Calculated properties

With rev-vdW-DF2//r²SCAN+rVV10, we obtain for the removal of one surface atom as SiBr4(g) on silicon (100) surface, initially bare with p(2×2) buckled dimers, with 13.5 × 10¹⁴ Br atoms/cm² adsorbed (1.18 nm² cell) (remark: not checked against measurements; a rebuilt layer, which a real surface needn't reach; an upper bound) an E_rem, lowest value among the sites found, any ligands sourced from the surface of 1.16 eV.
Calculations on an O atom (in C5H8O2; bonded to H and C) of reacted acetylacetone (enol) (turned into C6H11O2 (with CH3 from the slab, on Si)) on a-SiO₂ (4.1 Si-CH₃/nm²) (coverage 0.69 per nm²) with HSE06 ΔSCF on r²SCAN+rVV10 geometries (remark: not checked against measurements; one small patch, and a learned potential made the glass; other products may be lower) yield a core-level O 1s binding-energy shift (relative to O bonded to H and C in gaseous Hacac) of -1.13 eV.
With transition-state theory on r²SCAN+rVV10, we obtain for the reaction HfCp(NMe2)3 → C11H22HfN3* + H* (by C-H scission; HfCp(NMe2)3 = (cyclopentadienyl)tris(dimethylamido)hafnium) at a full inhibitor layer of methanesulfonic acid (bound by MeSO3H → CH3SO3* + ½ H2; 5.7 per nm²), less one molecule per cell, on clean Ru(0001) surface (1.57 nm² cell, gas at 10 Pa) (remark: not checked against measurements; a product has no bond to the surface, and might desorb; the inhibitors move aside, over an unknown barrier; with estimated vibrations) a base-10 logarithm of the reverse rate coefficient in s⁻¹ at 250 °C of 1.3.
Calculations on the reaction O-H* + HfCp(NMe2)3 → O-Hf(C5H5)(NMe2)2* + HNMe2 (HfCp(NMe2)3 = (cyclopentadienyl)tris(dimethylamido)hafnium) at a full inhibitor layer of butanethiol (bound by BuSH + OH* → C4H9S* + H2O; 3.3 per nm²), less one molecule per cell, on non-crystalline HfO₂ with 6.7 surface OH groups per square nanometer (1.19 nm² cell) with optB88-vdW//r²SCAN+rVV10 (remark: not checked against measurements; one patch of a glass that a learned potential made) yield a reaction energy from the separated reactants to the adsorbed products of -1.37 eV.
Calculations on the reaction N-H* + MoO2Cl2 → N-MoO2Cl* + HCl at a full inhibitor layer of benzoic acid (bound by PhCOOH + NH2* → C7H5O2* + NH3; 4.3 per nm²), less one molecule per cell, on a-Si₃N₄ slab terminated by NH₂ (4.3 nm⁻²) and NH (4.3 nm⁻²) (1.16 nm² cell) with r²SCAN+rVV10 (remark: not checked against measurements; an unconfirmed saddle; its edge-sharing tetrahedra may be unusually reactive; one patch of a glass that a learned potential made; the slab has a lower form) yield a transition-state energy referenced to the reactants at infinite separation of 0.52 eV and a ΔE‡ (from the adsorbed state) of 1.15 eV.
With r²SCAN+SOC + Boltzmann transport with a constant mean free path, we obtain for Na2CdPb [F-43m] (r2SCAN structure) (remark: the same calculation in r2SCAN missed its lab check) an apparent Hall density at T = 295 K based on the magnitude of the average R_H of 0.125 ×10²² cm⁻³ and a ratio of Hall mobility to mean free path (in nm) at 295 K of 7.03 cm²/(V s).
With transition-state theory on rev-vdW-DF2//r²SCAN+rVV10 (no better than guessing on published processes), we obtain for the initial uptake of MoCl5 after the inhibitor butyl(dimethylamino)dimethylsilane (100 Pa; a layer with a one-molecule gap in each cell wherever it stays) on bare Mo(110) against amorphous Si₃N₄ having 4.3 NH₂ and 4.3 NH sites per nm² (precursor at 10 Pa) (remark: this method missed its lab check on sticking probabilities; first steps on ideal surfaces, not a film's selectivity; one patch of a glass that a learned potential made; the limits are for a further step that takes 1 s or no time; the slab has a lower form; this approach missed its lab check on selectivity; uptake on Mo(110) is rough; uptake on Si3N4 may be too high) a lower limit of log10 r_uptake(Mo(110)) − log10 r_uptake(Si₃N₄) at 550 °C of 0.4 and an upper limit of log10(R_Mo(110)/R_Si₃N₄) for uptake at 550 °C of 1.4.
Calculations on the gas-phase reaction SiEtCl3 → SiEtCl2 + Cl with a collision-limit estimate on ωB97M(2)//PBE0-D3(BJ) (remark: not checked against measurements) yield a log10 of the upper-bound first-order rate constant (s⁻¹) in the high-pressure limit at 200 °C of -34.7, a log10 of the upper-bound first-order rate constant (s⁻¹) in the high-pressure limit at 300 °C of -25.7 and a log10 of the upper-bound first-order rate constant (s⁻¹) in the high-pressure limit at 400 °C of -19.3.
Calculations on *MoH₂ → *MoH + *H over Mo(111) with harmonic transition-state theory on r²SCAN+rVV10//rev-vdW-DF2 (remark: the same calculation in rev-vdW-DF2 missed its lab check on barriers) yield a base-10 logarithm of the forward reaction rate constant in s⁻¹ at 200 °C of 9.8, a base-10 logarithm of the forward reaction rate constant in s⁻¹ at 300 °C of 10.5, a base-10 logarithm of the forward reaction rate constant in s⁻¹ at 400 °C of 10.9 and a log10 of the backward rate constant in site⁻¹ s⁻¹ at 300 °C and unit coverages of 11.3.
Calculations on a surface O atom (bonded to 2 Ga, and to Al of the adsorbate; 0.4 Å below the adsorbate-free surface's top heavy atom) beside intact adsorbed AlMe2(OiPr) on bare non-crystalline InGaZnO₄ (coverage 0.86 per nm²) with r²SCAN ΔSCF on r²SCAN+rVV10 geometries (remark: its lab check passed, but had no case like this; one small patch, and a learned potential made the glass) yield an O 1s BE (vs. E_vac of the adsorbate-free surface, one-point calibration to experiment) of 537.17 eV, a XPS chemical shift of O 1s from the substrate component of 1.14 eV, an O 1s CLS in the initial-state approximation, relative to the substrate peak of 0.64 eV and a relaxation contribution to the O 1s chemical shift with respect to the substrate peak of 0.50 eV.
Calculations on AlN (wurtzite, P6_3mc) ((0001) film at -1% biaxial strain) with r²SCAN+rVV10 yield an effective coordination number around Al of 4.0, a d_mean(Al), bond length of 1.879 Å, an effective coordination number around N of 4.0 and a d_mean(N), bond length of 1.879 Å.
With r²SCAN+rVV10, we obtain for the etch step *Ti + *Cl → TiCl(g) (the Ti is an adatom, and takes Cl from the terrace) on Ti(0001) + 0.8 Cl nm⁻² (terrace) (1.19 nm² cell) (remark: r2SCAN+rVV10's magnetism here may be an artefact; the saddle may be that of another motion) a ΔZPE of the barrier of -0.01 eV.
Calculations on the reaction H* + H* → H2(g) (recombinative desorption) at two bonded surface atoms (Ga-H and N-H) on otherwise adsorbate-free GaN(11-20) surface (1.14 nm² cell) with r²SCAN+rVV10 yield a ZPE correction to the barrier of -0.14 eV and a zero-point correction to ΔE_rxn, to the separated products of -0.22 eV.
Calculations on a shorted capacitor of polar (Pca21) Hf0.5Zr0.5O2 (001) between W(110) electrodes (8 cation planes thick, ordered alloy, bcc W strained to fit the film, abrupt single-domain model, polarization counted from cubic fluorite, with W in place of all the outermost cations and 1 O added for each outermost cation at its top interface, polarized away from the top interface, planes counted from the interface that the polarization points away from) with r²SCAN+rVV10 (remark: not checked against measurements; the film became distorted at an interface) yield a cation–anion polar displacement along the film normal in cation plane 1 of -0.21 Å, a cation–anion polar displacement along the film normal in cation plane 2 of 0.25 Å, a cation–anion polar displacement along the film normal in cation plane 3 of 0.26 Å, a cation–anion polar displacement along the film normal in cation plane 4 of 0.27 Å, a cation–anion polar displacement along the film normal in cation plane 5 of 0.28 Å and a cation–anion polar displacement along the film normal in cation plane 6 of 0.28 Å.
Calculations on HfCl4 adsorbed on fluorinated hexagonal La2O3(0001), with 15.0 F per nm² (coverage 0.83 per nm², intact) with rev-vdW-DF2//r²SCAN+rVV10 (remark: not checked against measurements; one of several forms of this termination; the surface is metastable, as it has a lower form; a bond of the surface opens) yield a ΔE_ads (negative means binding) of -1.53 eV.
Calculations on the reaction RuF(CO)₃(g) → RuF(CO)₂(g) + CO(g) with PBE0-D3(BJ)//ωB97X-D3(BJ) (remark: not checked against measurements) yield a D_0 of 1.14 eV.
Calculations on Ti-for-S substitution in a freestanding 1T-phase SnS₂ monolayer with rev-vdW-DF2 (remark: the same atoms are lower as another defect; a lower bound, as the guest's own compounds aren't counted; not checked against measurements) yield a defect formation energy in the neutral charge state, Sn-rich limit, hcp Ti reference of 0.80 eV and a defect formation energy in the neutral charge state, S-rich limit, hcp Ti reference of 1.36 eV.
With DFT-r2SCAN, we obtain for a Ga atom (with a share of the trapped electrons; neighbours O at 1.87, 1.98 and 1.99 Å; nearest metal Ga at 2.53 Å; 1.4 Å from the defect) at an O vacancy (charge 0; the missing O was bonded to 3 Ga; nearest metals Ga at 1.4 Å, Ga at 1.6 Å, Ga at 3.3 Å, Zn at 3.3 Å and Zn at 3.3 Å) in non-crystalline In–Ga–Zn oxide with [In]:[Ga]:[Zn] = 1:3:2 (remark: such values missed their lab check; a learned potential made the glass) a C_Q(⁷¹Ga) of -25.5 MHz and an asymmetry parameter η of the electric field gradient tensor of 0.46.
With B3LYP-D4/C-PCM with 12 explicit outer waters, we obtain for [MoOCl(OH)₂(H₂O)₂]⁰(aq) (octahedral, doublet) an average bond distance r(Mo–Cl) of 2.467 Å, an average Mo–O(oxo) bond length of 1.687 Å, an average Mo–O distance to the hydroxo ligands of 1.948 Å, a d_avg(Mo–OH₂) of 2.239 Å, a n_HB donated to outer-shell waters of 5 and a number of H-bonds accepted by the solute from the outer waters of 5.
With r²SCAN+rVV10, we obtain for single Mo atom on freestanding InSe monolayer with one Se vacancy in the top Se layer (where it lands from below) a Bader charge on the Mo atom of 0.71 e, a Hirshfeld spin moment of Mo of 4.27 μ_B, a total spin moment of the cell of 4 μ_B and a r_min(Mo–Se) of 2.64 Å.
With TASK, we obtain for V_O with added H near the a-Al₂O₃/a-InGaZn₄O₇ interface (0.1 Å into the amorphous Al2O3 from interface 1) (remark: one site in one model; one charge is only metastable; the glass itself may hold the carrier; the passivant doesn't stay bonded at the defect; includes a wider rearrangement of the stack; its depth differs with its charge; the same calculation in HSE06 missed its lab check) an ε(+2/+1) − E_VBM, a-InGaZn₄O₇ of -0.95 eV.
With transition-state theory with Eckart tunneling on PW6B95-D3(BJ)//ωB97X-D3(BJ), we obtain for the gas-phase reaction C6H5NH2 + Si(OCH3)(OSiH3)3 → Si(OH)(OSiH3)3 + C6H5NHCH3 (second reactant: a molecular model of a methoxy group; surface modeled: silica) (remark: not checked against measurements) a common logarithm of the high-pressure limiting rate coefficient in cm³ molecule⁻¹ s⁻¹ at 100 °C of -54.0, a common logarithm of the high-pressure limiting rate coefficient in cm³ molecule⁻¹ s⁻¹ at 200 °C of -46.1, a common logarithm of the high-pressure limiting rate coefficient in cm³ molecule⁻¹ s⁻¹ at 300 °C of -40.9 and a common logarithm of the high-pressure limiting rate coefficient in cm³ molecule⁻¹ s⁻¹ at 400 °C of -37.3.
Calculations on polar orthorhombic (Pca2_1) ZrO₂, Y on 3.12% of cation sites, Sc on 3.12% of cation sites, compensating O vacancies on 1.56% of O sites (stress-free, one quasi-random Zr30YScO63 cell) with DFT (LDA) (remark: not checked against measurements) yield a B_H of 222 GPa and a shear modulus (Voigt–Reuss–Hill average) of 102 GPa.
Calculations on the reaction Zn(C2H5)2* → Zn vacancy + Zn(C2H5)2(g) at a top Zn atom (originally bonded to 4 F and 1 O) on fluorine-passivated wurtzite ZnO(10-10) with 11.9 fluorine atoms per nm² (1.34 nm² cell) with r²SCAN+rVV10 (remark: not checked against measurements; a state may be metastable; the surface is metastable, as it has a lower form) yield a desorption energy (E_des) of the etch product of 1.40 eV.